DFT results

clean RuAl(110), surface Ru atom (bonded to 6 Al and 4 Ru, and to C and Si of the adsorbate; 0.2 Å above the adsorbate-free surface's top heavy atom) beside reacted SiHMe3 (split into C2H6Si (on Ru), H (on Ru) and CH3 (on Ru)), adsorbed at a surface density of 1.00 × 10¹⁴ per cm²
functional: PBEsol ΔSCF on r²SCAN+rVV10 geometries
remark: its lab check passed, but had no case like this; its calibration, in a metal, may not carry over; other products may be lower
Ru 3d5/2 binding energy (referenced to the Fermi level, calibrated to one measured line): 279.06 eV